DFT results

Calculations on tricarbonyl(trimethylenemethane)ruthenium adsorbed on a full inhibitor layer of (dimethylamino)dimethyl(octyl)silane (bound by SiMe2(nOct)(NMe2) → SiC12H28N* + ½ H2; 1.9 per nm²) on clean Ru(0001) (simulation cell cross-section 1.57 nm²) with r2SCAN+rVV10 (remark: not checked against measurements; it binds more strongly between the inhibitors) yield a molecular ΔE_ads (negative for binding) of -1.01 eV.